According to DFT (r2SCAN), sulfur substituting for oxygen adjacent to yttrium substituting for hafnium in monoclinic HfO₂ (P2₁/c) (charge +1, on the O site with 3 Hf at 2.04 to 2.14 Å) has a Bader partial charge q on one oxygen atom lying 1.8 Å from the defect center of -1.20 e, a Bader charge on a single O atom at 2.3 Å from the defect centre, the lower of 2 distinct values there of -1.37 e, a Bader charge of one O atom 2.3 Å from the defect center (higher value of the 2 types at that distance) of -1.31 e, a Bader partial charge q on one hafnium atom lying 2.6 Å from the defect center of 2.56 e, a Bader partial charge q on one hafnium atom lying 2.7 Å from the defect center of 2.57 e and a Bader partial charge q on one oxygen atom lying 3.0 Å from the defect center of -1.36 e.